Q: What does r2SCAN give for an interstitial H defect in the near-interface region of a SiO2/4H-SiC(11-20) stack (0.1 Å inside a-SiO2 from interface 1, coordinated by 1 C (q = +1) or 2 Si (q = -1)) (remark: one site in one model; its depth differs with its charge; the same calculation in HSE06 missed its lab check)?
A: The (0/-1) charge transition level above the VBM of 4H-SiC is 2.10 eV.